Simulation summary

| Crystal | Space group | Theory | Remark | Mean electron mass [m_e] |
|---|---|---|---|---|
| Na2AcScSe4 | P2/m | PBEsol | doubtful | 0.64 |
| Ti2Pd2GeSi | R3m | LDA | - | 1.14 |
| ordered LiIn0.5Ga0.5O2 | No. 82 | r2SCAN | - | 0.38 |
| ScPdAs | No. 216 | r2SCAN | doubtful | 1.10 |
| Ba6S5Te | No. 12 | LDA | doubtful | 0.41 |
| K2AuCuS2 | No. 12 | r²SCAN+D4 | - | 0.36 |
| LiAgAl2TeSe3 | No. 8 | r2SCAN | - | 0.22 |
| Ba2CdO3 | No. 71 | PBEsol | - | 0.57 |
| SnHg3S4 | No. 215 | TM | - | 0.30 |
| Ag2HgSiS3Te | No. 8 | r²SCAN+D3(BJ)-ATM | - | 0.18 |
| Mg3CdHg2S6 | C2/m | PBEsol+D3(BJ) | doubtful | 0.26 |
| MgHg3S4 | I-42m | TASK | - | 0.17 |